Simulation summary

a van der Waals bilayer of WSSe in AbA BcB registry with the S sides of its two S-W-Se layers facing each other (site order: bottom to top, uppercase = anion) was studied in LDA (remark: not checked against measurements), where its van der Waals gap (distance between facing atomic planes) equals 2.890 Å, its potential step (top vacuum minus bottom vacuum) equals -95.7 mV, its interlayer shear phonon frequency with the layers treated as rigid equals 18.5 1/cm, its rigid-layer LBM frequency equals 28.4 1/cm, its energy difference between the two topmost valence bands at K equals 103 meV and its atom-averaged electrostatic potential of the upper layer minus that of the lower layer equals -94.2 mV.